Crystal; System; Theory; Remark; E_mix (reference: MoPBr and WPBr sheets of the same type) [meV/atom]
ordered Mo₀.₅W₀.₅PBr; free-standing 2D crystal; GGA-PBE; doubtful: the cell and its end members may not have kept one structure; -3.559
ordered Mo₀.₇₅W₀.₂₅PBr; free-standing 2D crystal; HSE; doubtful: it includes the strain energy of another functional's geometry; -2.564